* Ni4Rh4Zn (I4/mmm): r2SCAN volume magnetization μ_0M 0.71 T, spin polarisation P(E_F) -43 %
* Hf5NbN6 (C2/m): r2SCAN mean atoms-in-molecules (AIM) basin volume for Hf 10.8 Å^3, mean atoms-in-molecules (AIM) basin volume for Nb 13.2 Å^3, mean atoms-in-molecules (AIM) basin volume for N 11.8 Å^3
* Li3FeV(PO4)2(OH)2 (P1): r2SCAN+U CBM effective mass 33.00 m₀
* K2ThCl6 (P21/c): r2SCAN+rVV10 shortest Th–Cl bond length 2.68 Å, shortest K–Cl bond length 3.14 Å
* C22H38N2O6S2 (P-1): HSE06 theoretical bandgap energy 4.04 eV
* Ba2FeSnO6 (Fm-3m): r2SCAN+U volume magnetization μ_0M 0.35 T, spin polarisation P(E_F) 99 %
* La2Rh4CuSn3 (P-4m2): r2SCAN (ρλ)_max (worst transport axis) 37.0 ×10⁻¹⁶ Ω m²
* Ca5Al2Sb6 (Pbam): HSE06 theoretical bandgap energy 0.63 eV; vs experimental value: optical gap 0.65 eV (Ca5Ga2As6 type, optical absorption)
* Ba2SnBiP (P21/m): r2SCAN+rVV10 reflectance (λ = 450 nm) 40 %, reflectance (λ = 550 nm) 38 %, reflectance (λ = 633 nm) 38 %, reflectance (λ = 650 nm) 37 %
* SrCrN2 (P21/c): r2SCAN elastic constant C11 139 GPa, elastic constant C12 64.2 GPa, elastic constant C13 65.8 GPa, elastic constant C22 133 GPa, elastic constant C23 85.7 GPa, elastic constant C33 126 GPa
* Hf3Zr3ZnBi2 (P-62m): r2SCAN ħω_p 2.52 eV, rms band velocity at the Fermi level 3.50 ×10⁵ m/s, product of resistivity and mean free path 27.2 ×10⁻¹⁶ Ω m², lowest free-carrier plasma energy 1.53 eV, largest principal value of ω_p 3.80 eV, product of bulk resistivity and mean free path (ρ_0λ) along the optimal axis 11.8 ×10⁻¹⁶ Ω m²
* BaBr3 (P21/m): r2SCAN+rVV10 absorption cross section per particle volume (C_abs/V) for a small sphere immersed in water, 400 to 700 nm 34 μm²/μm³, absorption cross section per particle volume (C_abs/V) for a small sphere immersed in water, 700 to 1350 nm 0.47 μm²/μm³